First-principles data

When fluorine interstitial (F_i) in amorphous Ga-Zn oxide with Ga:Zn = 2:1 (site where it relaxes to a fluoride ion in the -1 charge state, F coordinated to Ga (1.83 Å) and Zn (2.28 Å), Fermi level at the CBM, relative to ½F2) is calculated with r²SCAN (remark: a learned potential made the glass; not checked against measurements; one site in one model), the formation energy of the defect in the -1 charge state is -3.64 eV.
When the P2 adsorbate on Rh(211) is calculated with RPBE//rev-vdW-DF2 (remark: the same calculation in rev-vdW-DF2 missed its lab check; a pose with a barely broken bond is lower; some starts fell apart, so it may be short-lived), the E_form using PH3 gas and H2 gas as references is -3.35 eV.
When SiIOC(CH3)(CHC(CH3)(O)) adsorbed on Co/Si-terminated CoSi(100) is calculated with rev-vdW-DF2 (remark: this method missed its lab check; close to its periodic image, so may depend on the cell's size), the formation energy relative to CH4(g), H2O(g), SiH4(g), HI(g) and H2(g) is 1.28 eV.
When atomic O adsorbed on Co/Si-terminated CoSi2(110) is calculated with RPBE//rev-vdW-DF2 (remark: the same calculation in rev-vdW-DF2 missed its lab check), the E_form using H2O gas and H2 gas as references is -0.97 eV.
We ran r2SCAN+rVV10//rev-vdW-DF2 on the CHNH2 adsorbate on Mo(321) (remark: the same calculation in rev-vdW-DF2 missed its lab check) and found that its ΔE_form with CH4, NH3 and H2 gases as the energy reference is 0.43 eV.
We ran optB88-vdW//rev-vdW-DF2 on MoH(NH2)Cp2 adsorbed on Mo/N-terminated β-Mo2N(001) (remark: the same calculation in rev-vdW-DF2 missed its lab check; some starts fell apart, so it may be short-lived) and found that its energy of formation from Mo(s), CH4(g), NH3(g) and H2(g) is 7.61 eV.
We ran RPBE//rev-vdW-DF2 on the CH3CH2C(O)CHCCHCHCH adsorbate on Ru(0001) (remark: the same calculation in rev-vdW-DF2 missed its lab check) and found that its ΔE_form with CH4, H2O and H2 gases as the energy reference is 9.27 eV.
We ran r2SCAN+rVV10//rev-vdW-DF2 on TaF adsorbed on the (10-12) facet of TaSi2 with Si as the terminating layer (remark: the same calculation in rev-vdW-DF2 missed its lab check) and found that its formation energy referenced to solid Ta and gas-phase HF and H2 is -1.83 eV.